Computed values

crystal	symmetry	method	result
BrCu₂P	R3m	DFT-PBEsol	volume per atom 19.3 Å^3/atom
Al₂CaHfO₆	P4/mmm	MACE-MPA-0+D3(BJ) (machine-learned potential)	bulk modulus 200 GPa